Simulation summary

- B5 Ir3 W2 [#187]: r2SCAN density ρ 15.23 g/cc, energy relative to competing phases 244 meV/atom, cohesion energy 6.96 eV/atom, total density of states (TDOS) at EF 0.54 per eV per atom
- C2 Mo5 [#15], Cd as a dilute alloying solute: PBEsol Mo-site substitutional solution enthalpy of Cd 1.99 eV, Mo-site substitutional solution enthalpy of Cd at solute saturation 1.99 eV, volume change per Cd atom substituting for Mo 4.1 Å3